Formula	Space group	Case	Functional	Result
Fe8Rh3Pt2Ni3	Amm2	with the lattice vectors of Fe8Co3Pt2Ni3	PBEsol	density of states within about 0.4 eV of the Fermi level 1.088 states/eV per atom; spin polarisation near the Fermi level -0.09 %; largest spin moment on one atom 2.586 μB
Nb2Ir3Ru3	P-3m1	-	SCAN	density of states within about 0.4 eV of the Fermi level 0.930 states/eV per atom
ordered Sc2P0.5As0.5Bi	P2/m	P2/m-ordered, unlike-pair fraction 46%	r2SCAN	density of states within about 0.4 eV of the Fermi level 0.258 states/eV per atom
HfTiSn4Al6	I-42m	on the lattice of HfTiGa4Al6	HSE06	density of states within about 0.4 eV of the Fermi level 0.322 states/eV per atom
Pt9AuSn2	P4/mmm	(001) plane strained biaxially by +1%	HSE06	density of states within about 0.4 eV of the Fermi level 0.627 states/eV per atom; mean in-plane stress, positive in tension 1.333 GPa
ordered SnS1.25Se0.5Te0.25	P3m1	uniaxial strain ε = -1.5% along [11-20]	SOGGA	density of states within about 0.4 eV of the Fermi level 0.162 states/eV per atom
Sc4GeTe3	Cmmm	ordered variant in Cmmm	r2SCAN-L	density of states within about 0.4 eV of the Fermi level 0.532 states/eV per atom
In5Te6	C2/m	(010) plane strained biaxially by -3%	v2-sregTM	density of states within about 0.4 eV of the Fermi level 0.297 states/eV per atom
Pb2CdSnTe4	Cccm	-	r2SCAN	density of states within about 0.4 eV of the Fermi level 0.073 states/eV per atom; energy relative to the I4/mmm order -11.87 meV/atom
AlGaNAs	Pmm2	-	HSE06	density of states within about 0.4 eV of the Fermi level 0.062 states/eV per atom
Hf3Zr2RuN6	P3m1	-	PBEsol	density of states within about 0.4 eV of the Fermi level 0.369 states/eV per atom
Sb5GaP5As	Pmm2	with the lattice vectors of In5GaP5As	r2SCAN+D3(BJ)+SOC	density of states within about 0.4 eV of the Fermi level 0.470 states/eV per atom
SiCoGe	Pnma	-	PBEsol	density of states within about 0.4 eV of the Fermi level 0.586 states/eV per atom
Ba3Ag3Cd2InGe6	F222	applied [010]–[100] shear of +2.25%	PBEsol	density of states within about 0.4 eV of the Fermi level 0.268 states/eV per atom; energy relative to the unstrained cell 1.588 meV/atom; shear stress 0.968 GPa
Ta2IrNi8	C2/m	(001) plane strained biaxially by +1.5%	optPBE-vdW	density of states within about 0.4 eV of the Fermi level 1.010 states/eV per atom
TiMo3Se6Te2	Imm2	at 2 GPa	rev-vdW-DF2	density of states within about 0.4 eV of the Fermi level 0.451 states/eV per atom